First-principles data

[r²SCAN] a-InGaZnO4 (cooling rate 3 K/ps), H on metal at interstitial H (charge -1) (remark: such values missed their lab check, which had only other elements; a learned potential made the glass; most sites include a lasting rearrangement of the glass; most sites probably have a lower form): absolute ²H quadrupole coupling constant C_Q, averaged over 28 sites = 0.053 MHz, minimum magnitude of the ²H quadrupolar coupling constant C_Q over 28 sites = 0.027 MHz, maximum magnitude of the ²H quadrupolar coupling constant C_Q over 28 sites = 0.079 MHz, site-to-site variation in the absolute ²H quadrupole coupling constant C_Q (1σ, 28 sites) = 0.016 MHz, size of the quadrupole coupling C_Q of ²H (mean over the 6 sites where it's bonded to 1 Ga and 1 Zn) = 0.064 MHz, size of the quadrupole coupling C_Q of ²H (mean over the 3 sites where it's bonded to 1 In and 1 Ga) = 0.057 MHz